Simulation summary

ωB97M-V/SMD//B3LYP-D4 with no outer waters run on aqueous-phase [Zn(H₂PO₂)(H₂O)₅]+, octahedral, singlet, ligand bound by 1 O; ligand, in any protonation state: hypophosphite finished: WBI between Zn and the ligand's donor O = 0.15, WBI_min(Zn–OH2) = 0.10, largest Zn–water Wiberg bond order = 0.12